{"formula": "Ti3WO (110)", "sg": "Pm-3m", "xc": "r2SCAN", "surface energy [J/m²]": 2.07}
{"formula": "Ta12Ni11B10", "sg": "P-6m2", "case": "(11-20) surface, no spin", "xc": "r2SCAN", "surface energy [J/m²]": 2.58}
{"formula": "Mg6CdZnO8 (201)", "sg": "P4/mmm", "xc": "r2SCAN", "surface energy [J/m²]": 1.13}
{"formula": "Y2InGe2 (100)", "sg": "P4/mbm", "xc": "r2SCAN", "surface energy [J/m²]": 0.83}
{"formula": "HgZnSnO4 (001)", "sg": "P4122", "xc": "r2SCAN", "surface energy [J/m²]": 0.83}
{"formula": "HoCoNi2B2 (041)", "sg": "Cmmm", "case": "non-spin-polarized", "xc": "LDA", "surface energy [J/m²]": 2.43}
{"formula": "Ti6IrGa (100)", "sg": "Pm-3", "xc": "PBEsol", "surface energy [J/m²]": 2.13}
{"formula": "MgHf3N (111)", "sg": "Pm-3m", "xc": "r2SCAN", "surface energy [J/m²]": 1.83}
{"formula": "TaW4 (011)", "sg": "C2/m", "xc": "r2SCAN", "surface energy [J/m²]": 3.74}
{"formula": "Ti3P (130)", "sg": "P42/n", "xc": "r2SCAN", "surface energy [J/m²]": 2.15}
{"formula": "T2-Ta5SiB2", "sg": "I4/mcm", "case": "(105) surface", "xc": "r2SCAN", "surface energy [J/m²]": 3.31}
{"formula": "TaNiB (210)", "sg": "Pnma", "case": "non-spin-polarized", "xc": "r2SCAN", "surface energy [J/m²]": 3.06}